DFT results

## Pd3Ag2Au4Sb3 in No. 156, lattice parameters set to Au4Cu2Pd3Sb3 values
vdW-DF results
DOS near EF (about ±0.4 eV): 0.459 states/eV per atom

## Mo2TiSn2S10 in No. 164
DFT-r2SCAN results
DOS near EF (about ±0.4 eV): 0.330 states/eV per atom

## Mg3Pd5 in No. 55, lattice parameters set to Pd5In3 values
DFT-PBE results
DOS near EF (about ±0.4 eV): 0.376 states/eV per atom

## Al5Ir in No. 167, lattice parameters set to CoAl5 values
DFT-r2SCAN results
DOS near EF (about ±0.4 eV): 0.385 states/eV per atom

## In7Ni4Sb in No. 160, biaxially strained by +2.4% in the (0001) plane, cell otherwise fixed
DFT-PBE results
DOS near EF (about ±0.4 eV): 0.488 states/eV per atom
strain energy per atom: 10.92 meV atom⁻¹
mean in-plane stress σ∥ (positive = tensile): 3.628 GPa

## Co3VSi8 in No. 65
DFT-PBE results
DOS near EF (about ±0.4 eV): 0.523 states/eV per atom

## Co8Ge5Si3 in R3, +6.75% shear strain between [0001] and [1-100]
DFT-PBE results
DOS near EF (about ±0.4 eV): 0.471 states/eV per atom
strain energy per atom: 14.19 meV atom⁻¹
shear stress τ: 5.585 GPa

## rhombohedral Bi in R-3m
DFT-PBE results
remark: doubtful
DOS near EF (about ±0.4 eV): 0.165 states/eV per atom

## InAl2Ga3Sb6 in No. 8, +0.8% [100] uniaxial strain
DFT-PBEsol results
DOS near EF (about ±0.4 eV): 0.402 states/eV per atom

## WMo2N3 in P63/mmc
DFT-r2SCAN results
DOS near EF (about ±0.4 eV): 0.448 states/eV per atom
ΔE relative to the P-6m2 configuration: -2.835 meV atom⁻¹

## HfCoNiSi2 in F222, I-4m2 order
DFT-PBE results
DOS near EF (about ±0.4 eV): 0.603 states/eV per atom
spin polarization near EF: -1.09 %
maximum site-projected spin moment: 0.525 Bohr magnetons

## VTaN2 in No. 156, -3% [0001] uniaxial strain
DFT-PBEsol results
DOS near EF (about ±0.4 eV): 0.527 states/eV per atom
stress along the uniaxial loading direction (positive for tension): -21.91 GPa

## NbZr2TiO8 in I-4
DFT-PBE results
remark: doubtful
DOS near EF (about ±0.4 eV): 0.374 states/eV per atom

## Ni7IrGe2Si6 in No. 6
DFT-r2SCAN results
DOS near EF (about ±0.4 eV): 0.271 states/eV per atom

## Co9S8 in No. 225, (001) biaxial strain, ε = -2%
DFT-r2SCAN results
DOS near EF (about ±0.4 eV): 0.397 states/eV per atom
strain energy per atom: 10.15 meV atom⁻¹
mean in-plane stress σ∥ (positive = tensile): -6.076 GPa

## HfFe3 in R-3m
DFT-PBEsol results
DOS near EF (about ±0.4 eV): 1.161 states/eV per atom
spin polarization near EF: -50.50 %
maximum site-projected spin moment: 2.042 Bohr magnetons

## Sb4P3I3 in Pm, at 3 GPa
DFT-PBEsol results
DOS near EF (about ±0.4 eV): 0.257 states/eV per atom

## Cd3Hg3STe5 in No. 47
DFT-r2SCAN results
DOS near EF (about ±0.4 eV): 0.321 states/eV per atom

## SnTe2 in No. 205
rSCAN results
DOS near EF (about ±0.4 eV): 0.443 states/eV per atom

## YScTa2Ga4As4 in C222, +2% uniaxial strain along [100]
DFT-r2SCAN results
DOS near EF (about ±0.4 eV): 0.402 states/eV per atom

## NbTi2N3 in No. 47, +2.25% [001]/[010] shear strain
DFT (LDA) results
DOS near EF (about ±0.4 eV): 0.445 states/eV per atom

## Co3MnNb2 in No. 194
DFT (LDA) results
remark: doubtful: the smearing may have much effect on the result
DOS near EF (about ±0.4 eV): 1.358 states/eV per atom
maximum site-projected spin moment: 0.000 Bohr magnetons

## Sn3Ge3As8 in No. 166, under an applied pressure of 0.5 GPa
DFT-PBE results
DOS near EF (about ±0.4 eV): 0.580 states/eV per atom

## AlNb4C3 MAX phase, +0.75% [1-100] uniaxial strain
DFT-r2SCAN results
DOS near EF (about ±0.4 eV): 0.278 states/eV per atom

## NbCr3Ta2C6 in No. 47, +0.75% [010] uniaxial strain
LAK results
DOS near EF (about ±0.4 eV): 0.229 states/eV per atom
spin polarization near EF: 28.58 %
maximum site-projected spin moment: 2.598 Bohr magnetons

## Ta3NbO8 in No. 12, lattice parameters set to NbV3O8 values
DFT-PBE results
remark: doubtful: the average over energy may be far from the value at the Fermi level itself, and can even change the other way
DOS near EF (about ±0.4 eV): 0.420 states/eV per atom

## Re4STe7 in No. 8
DFT-r2SCAN results
DOS near EF (about ±0.4 eV): 0.308 states/eV per atom

## orthorhombic Co2P, -1.5% [001] uniaxial strain
DFT-PBEsol results
remark: doubtful
DOS near EF (about ±0.4 eV): 0.945 states/eV per atom

## MoW2NbSe8 in No. 25, +3% [001] uniaxial strain
DFT (LDA) results
remark: doubtful
DOS near EF (about ±0.4 eV): 0.263 states/eV per atom

## MnFeNi in Fmm2
RPBE results
DOS near EF (about ±0.4 eV): 1.301 states/eV per atom
maximum site-projected spin moment: 2.175 Bohr magnetons

## Ag3Cu4Al5 in Cmm2, at 20 GPa
DFT-PBEsol results
DOS near EF (about ±0.4 eV): 0.266 states/eV per atom

## Co9NbTaTi in No. 99
DFT-r2SCAN results
DOS near EF (about ±0.4 eV): 1.067 states/eV per atom